yttrium sesquisulfide in Pnma by DFT-r2SCAN => splitting of the top two valence bands 0.22 eV
YCuGa in P6̄m2 by DFT-r2SCAN => gallium electric field gradient (Vzz) 11.0 ×10²¹ V/m², asymmetry parameter of the electric field gradient at Ga 0.00, unsigned quadrupole coupling constant (QCC) of Ga 45.5 MHz, Ga NQR frequency ν_NQR (highest line) 22.7 MHz
La₂Ir₄Sn₃Sb in P4̄m2, Mössbauer hyperfine parameters of 119Sn by DFT-r2SCAN => average Mössbauer isomer shift (IS) referenced to CaSnO₃ or SnO₂ 1.52 mm/s
ZnNi₂O₄ in I4₁/a by r²SCAN+U => ab-plane effective electron mass 0.93 m_0, electron effective mass along [001] 2.1 m_0
Rb₃TlNp₂Se₆ in C2/m by r²SCAN+rVV10 => average Bader volume of Rb 29.0 Å3, average Bader volume of Tl 31.5 Å3, average Bader volume of Np 21.0 Å3, average Bader volume of Se 37.8 Å3
Tl2AgCuF8 in P-1 by r²SCAN+U => average Bader volume of Tl 17.0 Å3, average Bader volume of Ag 18.9 Å3, average Bader volume of Cu 10.8 Å3, average Bader volume of F 13.5 Å3
CaRuAl₁₁ in C2/m by DFT-r2SCAN => unsigned quadrupole coupling constant (QCC) of Ru 10.1 MHz, Ru NQR frequency ν_NQR (highest line) 2.73 MHz
IrCu₅Ga₂ in Pbam by DFT-r2SCAN => n(Ir 5d) per atom summed over filled states 8.2, Ir 5d-band center vs. EF (occupied states) -2.99 eV, n(Cu 3d) per atom summed over filled states 9.7, Cu 3d-band center vs. EF (occupied states) -3.37 eV, n(Ga 4s) per atom summed over filled states 1.3, Ga 4s-band center vs. EF (occupied states) -7.36 eV
Ra₂CaPoO₆ in Fm3̄m by DFT-r2SCAN => n(Po 6p) per atom summed over filled states 1.3, occupied Po 6p band center relative to the valence band maximum -4.11 eV, n(O 2p) per atom summed over filled states 5.2, occupied O 2p band center relative to the valence band maximum -1.41 eV
C₇H₆CuMo₂N₄O₇ in P1̄ by r²SCAN+rVV10 => mean atoms-in-molecules (AIM) charge on Cu 1.20 e, mean atoms-in-molecules (AIM) charge on Mo 2.78 e, mean atoms-in-molecules (AIM) charge on C 0.44 e, mean atoms-in-molecules (AIM) charge on O -1.02 e, mean atoms-in-molecules (AIM) charge on N -1.03 e, mean atoms-in-molecules (AIM) charge on H 0.24 e
ScZrNi₂Al₄ in Amm2 by DFT-r2SCAN => imaginary part of the dielectric constant due to interband transitions at 0.5 eV 21, imaginary part of the dielectric constant due to interband transitions at 0.75 eV 23, imaginary part of the dielectric constant due to interband transitions at 1 eV 31, imaginary part of the dielectric constant due to interband transitions at 1.25 eV 36, imaginary part of the dielectric constant due to interband transitions at 1.5 eV 33, imaginary part of the dielectric constant due to interband transitions at 2 eV 21
YPt₃Si in I4mm by DFT-r2SCAN => average Bader volume of Y 14.3 Å3, average Bader volume of Pt 21.7 Å3, average Bader volume of Si 8.5 Å3
Cu₄AgSn in F4̄3m by DFT-r2SCAN => Cu 3d contribution to N(EF) in states per eV per Cu atom 0.13, Ag 4d contribution to N(EF) in states per eV per Ag atom 0.082, Sn 5s contribution to N(EF) in states per eV per Sn atom 0.070, Sn 5p contribution to N(EF) in states per eV per Sn atom 0.83
NbCoNi₂ in P4/mmm by DFT-r2SCAN => atomic volume 11.9 Å³ per atom
RbSb in P212121 by r²SCAN+rVV10 => splitting of the top two valence bands 0.00 eV
ordered CsCd₀.₅Zn₀.₅P in Ibam by r²SCAN+rVV10 => electron effective mass m* 0.28 m_0